Computed values

- α-cristobalite SiO2(101) with 4.9 single silanols per nm², band of the O-H stretch of weakly hydrogen-bonded OH bonded to Hf and Si (one mode per cell) at the reacting site after the step Hf-O-H* + TiCl4 → Hf-O-TiCl3* + HCl (earlier: HfCl4 binds at O-H and loses Cl as HCl, then H2O replaces the grafted group's Cl with OH, releasing HCl (three times)), 1.6 nm² cell: r²SCAN+rVV10 (remark: such values missed their lab check in r2SCAN+rVV10; the product may have lower forms; rough for a hydrogen-bonded group) anharmonic frequency (Morse estimate) 3331 1/cm